Calculated properties

zinc blende carborundum, Ag_Si, neutral, 3 unpaired electrons, 1e20 defects/cm³ by HSE06 (partly with r2SCAN force constants) + T-matrix and Boltzmann transport (remark: the same calculation in r2SCAN missed its lab check; leaves out scattering by the defect's spin or reorientation; from a small supercell, whose images affect the defect strongly) => average inverse phonon lifetime due to defects at 2 THz 1.3 ns⁻¹, average inverse phonon lifetime due to defects at 3 THz 29 ns⁻¹, average inverse phonon lifetime due to defects at 4 THz 640 ns⁻¹, average inverse phonon lifetime due to defects at 6 THz 49 ns⁻¹, average inverse phonon lifetime due to defects at 8 THz 71 ns⁻¹, average inverse phonon lifetime due to defects at 12 THz 100 ns⁻¹
wurtzite ZnO (space group P63mc), Ge on Zn's site, charge +2, no free-carrier scattering, 1e20 defects/cm³ by HSE06 (partly with r2SCAN force constants) + T-matrix and Boltzmann transport (remark: the same calculation in r2SCAN missed its lab check on dopants that give free carriers; the defect's scattering is probably a little low; the longest shear waves are probably too slow) => average inverse phonon lifetime due to defects at 0.5 THz 0.010 ns⁻¹, average inverse phonon lifetime due to defects at 1 THz 0.19 ns⁻¹